titanium rhenium selenide (TiReSe₄) [P6̄m2] by PBE+D3(BJ) -> N(E) within ~0.2 eV of EF 0.642 states/eV per atom, spin polarisation near the Fermi level 25.36 %, maximum site-projected spin moment 0.410 μB
WMoO5 [Amm2], -1.5% biaxial strain in the (100) plane by LAK -> N(E) within ~0.2 eV of EF 0.289 states/eV per atom
titanium monoaluminide (TiAl) [P6̄m2] by DFT-LDA -> N(E) within ~0.2 eV of EF 1.190 states/eV per atom, average electron speed at the Fermi level 3.026 10⁵ m/s
Cu [I4/mmm] by DFT-LDA -> N(E) within ~0.2 eV of EF 0.295 states/eV per atom, average electron speed at the Fermi level 11.10 10⁵ m/s
TiW3N2 [Imm2] by BLYP -> N(E) within ~0.2 eV of EF 0.363 states/eV per atom
PbHgSTe [P3m1], on the lattice of CdHgSTe by DFT (PBE) -> N(E) within ~0.2 eV of EF 0.181 states/eV per atom, average electron speed at the Fermi level 2.832 10⁵ m/s
PtNi3GeSi3 [Pm], +2.4% biaxial strain in the (001) plane by DFT (PBE) -> N(E) within ~0.2 eV of EF 0.287 states/eV per atom, strain energy per atom 10.97 meV/atom, direction-averaged in-plane stress σip (positive for tension) 5.307 GPa
Pd₃In intermetallic [Pm3̄m] by DFT (PBE) -> N(E) within ~0.2 eV of EF 0.783 states/eV per atom, average electron speed at the Fermi level 3.583 10⁵ m/s